At the RPBE level, the (112) surface of Fe6SnSi in P4/mmm (remark: relaxed again to a c axis 8% shorter than its try's) shows an adsorption energy of atomic oxygen at the GGA-RPBE level of -0.603 eV. According to RPBE, Rh6AgIn5 in Cmmm has an adsorption energy of atomic oxygen at the GGA-RPBE level of 1.12 eV, an E_ads of OOH (RPBE) of 3.67 eV and a difference in adsorption energy (O minus OOH) calculated with the RPBE functional of -2.55 eV.